Q: What does DFT-HSE06 give for interstitial H near the interface of orthorhombic Hf0.5Zr0.5O2(100) on amorphous SiO2 (6.4 Å into the amorphous SiO2 from interface 1, bonded to 1 O at charge +1, bonded to 1 Si at charge -1) (remark: one site in one model; its depth differs with its charge; this method missed its lab check; includes rebonding)?
A: The mass-weighted displacement ΔQ between the charge states (+1/-1) is 8.7 amu^½ Å.

Task: estimate the DFT-r2SCAN result for Re substituting for W in 2H-tungsten diselenide (net magnetization 1 μB (q = 0), 0 μB (q = -1)) (remark: one charge would lose its carrier to a band).
Answer: mass-weighted displacement ΔQ between the charge states (0/-1) 2.50 amu^½ Å and largest displacement of an atom between the charge states (0/-1) 0.12 Å

Q: What does HISS give for Ge on Hf's site in HfSiO4 (I41/amd) (net spin 1 μB at charge +1 and 0 μB at charge 0)?
A: The mass-weighted displacement ΔQ between the charge states (+1/0) is 2.80 amu^½ Å and the largest displacement of an atom between the charge states (+1/0) is 0.16 Å.

Q: What does DFT-HSE06 give for Ta substituting for Ti in rutile titanium dioxide (P4_2/mnm) (net magnetization 0 μB (q = +1), 1 μB (q = 0)) (remark: depends on the cell's size)?
A: The mass-weighted displacement ΔQ between the charge states (+1/0) is 1.63 amu^½ Å and the largest displacement of an atom between the charge states (+1/0) is 0.09 Å.

Task: estimate the DFT-r2SCAN result for La on Al's site next to a vacancy of O in α-Al2O3 (R-3c) (net spin 1 μB at charge +3 and 0 μB at charge +2) (remark: one charge would lose its carrier to a band).
Answer: mass-weighted displacement ΔQ between the charge states (+3/+2) 1.37 amu^½ Å and largest displacement of an atom between the charge states (+3/+2) 0.12 Å

Q: What does DFT-HSE06 give for substitutional Hf_Si near the interface of HfO2 with an Si(001) substrate (1.3 Å into the Si from interface 2, the lower (001) face of Si against HfO2, at a site bonded to 4 Si) (remark: one site in one model; a metastable level; includes a wider rearrangement of the stack; its depth differs with its charge; includes rebonding)?
A: The mass-weighted displacement ΔQ between the charge states (+1/0) is 32.5 amu^½ Å.

Task: estimate the DD-r2SCAN result for a defect pair of a substitutional Sb dopant and a substitutional Sb dopant in silicon (net magnetization 0 μB (q = +2), 1 μB (q = +1)) (remark: the pair isn't bound at some charges; depends on the cell's size).
Answer: mass-weighted displacement ΔQ between the charge states (+2/+1) 0.42 amu^½ Å and largest displacement of an atom between the charge states (+2/+1) 0.03 Å

Task: estimate the DFT-HSE06 result for a defect pair of C substituting for Si and Ge substituting for Si in alpha-quartz silica (P3_221) (net magnetization 0 μB (q = 0), 1 μB (q = -1)) (remark: one charge is never the lowest (negative U)).
Answer: mass-weighted displacement ΔQ between the charge states (0/-1) 5.54 amu^½ Å and largest displacement of an atom between the charge states (0/-1) 0.67 Å

Q: What does HISS give for C substituting for O in magnesium oxide (total magnetic moment 1 μB for q = +3 and 2 μB for q = +2, metastable configuration at q = +2) (remark: it has rearranged away from the named sites; one charge is never the lowest (negative U))?
A: The mass-weighted displacement ΔQ between the charge states (+3/+2) is 3.04 amu^½ Å and the largest displacement of an atom between the charge states (+3/+2) is 0.44 Å.

Task: estimate the DFT-HSE06 result for interstitial oxygen near the interface between amorphous HfO2 and the underlying amorphous InGa3Zn2O8 (z = 0.7 Å into a-HfO2 (z = 0 at interface 1), nearest bonded atoms 1 O at q = +2, 2 Hf and 2 Zn at q = -2) (remark: one site in one model; includes a wider rearrangement of the stack; not converged with the cell's size; this method missed its lab check; includes rebonding).
Answer: mass-weighted displacement ΔQ between the charge states (0/-2) 12.7 amu^½ Å

Task: estimate the DFT-HSE06 result for Mo on In's site next to a vacancy of In in bixbyite In2O3 (Ia-3) (on the In site with 6 O neighbours at a mean 2.19 Å and the In site with 6 O neighbours at a mean 2.19 Å, net spin 1 μB at charge +3 and 0 μB at charge +2) (remark: one charge is never the lowest (negative U)).
Answer: mass-weighted displacement ΔQ between the charge states (+3/+2) 3.49 amu^½ Å and largest displacement of an atom between the charge states (+3/+2) 0.14 Å

Task: estimate the DFT-HSE06 result for substitutional C on an Hf site near the amorphous HfO2/amorphous InGaZn4O7 interface (z = 1.2 Å into a-HfO2 (z = 0 at interface 1), bonding neighbors: 5 O) (remark: one site in one model; includes a wider rearrangement of the stack; involves a charge at which the stack's own anions bond to each other; this method missed its lab check; includes rebonding).
Answer: mass-weighted displacement ΔQ between the charge states (+2/0) 18.7 amu^½ Å

Task: estimate the DD-r2SCAN result for Ta substituting for Hf in ordered Hf0.5Zr0.5O2 (Pc) (net magnetization 1 μB (q = -2), 0 μB (q = -3)) (remark: one charge is never the lowest (negative U)).
Answer: mass-weighted displacement ΔQ between the charge states (-2/-3) 8.31 amu^½ Å and largest displacement of an atom between the charge states (-2/-3) 0.51 Å

Task: estimate the DFT-HSE06 result for interstitial H near the interface of nitrided SiO2 on Si(110) (z = 0.5 Å into a-SiO2 (z = 0 at interface 1), nearest bonded atoms 1 N at q = +1 and 1 Si at q = -1) (remark: one site in one model; one charge is only metastable; this method missed its lab check; includes rebonding).
Answer: mass-weighted displacement ΔQ between the charge states (+1/-1) 5.2 amu^½ Å

Task: estimate the HISS result for a defect pair of Ga substituting for Al and the N vacancy in aluminum nitride (net magnetization 0 μB (q = +1), 1 μB (q = 0)).
Answer: mass-weighted displacement ΔQ between the charge states (+1/0) 1.97 amu^½ Å and largest displacement of an atom between the charge states (+1/0) 0.17 Å

Task: estimate the DFT-HSE06 result for Ge on Si's site next to Hf on Si's site in β-Si3N4 (P63/m) (net spin 1 μB at charge -1 and 0 μB at charge -2, in a metastable form at charge -1) (remark: it has rearranged away from the named sites; one charge is never the lowest (negative U)).
Answer: mass-weighted displacement ΔQ between the charge states (-1/-2) 15.67 amu^½ Å and largest displacement of an atom between the charge states (-1/-2) 1.08 Å

Task: estimate the DFT-HSE06 result for Zn substituting for Ge in rutile germanium dioxide (P4_2/mnm) (net magnetization 1 μB (q = -1), 0 μB (q = -2)).
Answer: mass-weighted displacement ΔQ between the charge states (-1/-2) 0.94 amu^½ Å and largest displacement of an atom between the charge states (-1/-2) 0.06 Å

Q: What does DD-r2SCAN give for Ta in an interstitial position in gallium nitride (total magnetic moment 1 μB for q = +4 and 0 μB for q = +3, metastable configuration at q = +4) (remark: the same atoms are lower as another defect; an unsure charge correction)?
A: The mass-weighted displacement ΔQ between the charge states (+4/+3) is 2.65 amu^½ Å and the largest displacement of an atom between the charge states (+4/+3) is 0.15 Å.

Task: estimate the DFT-r2SCAN result for Na substituting for Ca in cubic calcium fluoride (net magnetization 2 μB (q = +1), 1 μB (q = 0)) (remark: one charge would lose its carrier to a band).
Answer: mass-weighted displacement ΔQ between the charge states (+1/0) 4.08 amu^½ Å and largest displacement of an atom between the charge states (+1/0) 0.48 Å

Q: What does HISS give for Li on Zn's site next to N on O's site in InGaZnO4 (P2/m) (with its cations ordered, on the O site with 2 Ga + 2 Zn neighbours at a mean 2.03 Å, net spin 0 μB at charge 0 and 1 μB at charge -1, in a metastable form at charge 0) (remark: one charge is never the lowest (negative U); a lower electronic state was found)?
A: The mass-weighted displacement ΔQ between the charge states (0/-1) is 2.13 amu^½ Å and the largest displacement of an atom between the charge states (0/-1) is 0.11 Å.

Q: What does DD-r2SCAN give for Cu substituting for Sn in rutile tin dioxide (net magnetization 2 μB (q = -1), 1 μB (q = -2))?
A: The mass-weighted displacement ΔQ between the charge states (-1/-2) is 1.43 amu^½ Å and the largest displacement of an atom between the charge states (-1/-2) is 0.14 Å.

Q: What does DFT-HSE06 give for the La vacancy in rhombohedral lanthanum aluminate (net magnetization 5 μB (q = +2), 4 μB (q = +1))?
A: The mass-weighted displacement ΔQ between the charge states (+2/+1) is 3.33 amu^½ Å and the largest displacement of an atom between the charge states (+2/+1) is 0.23 Å.

Task: estimate the DFT-r2SCAN result for a defect pair of a C-on-Si antisite and Mg substituting for Si in 4H-silicon carbide (kk configuration on Si sites, total magnetic moment 1 μ_B for q = -1 and 0 μ_B for q = -2).
Answer: mass-weighted displacement ΔQ between the charge states (-1/-2) 0.72 amu^½ Å and largest displacement of an atom between the charge states (-1/-2) 0.07 Å

Task: estimate the DFT-HSE06 result for substitutional N on an O site near the amorphous Al2O3/amorphous InGaZnO4 interface (z = 2.6 Å into a-Al2O3 (z = 0 at interface 2), bonding neighbors: 2 Al) (remark: one site in one model; its depth differs with its charge; this method missed its lab check; includes rebonding).
Answer: mass-weighted displacement ΔQ between the charge states (+1/0) 8.5 amu^½ Å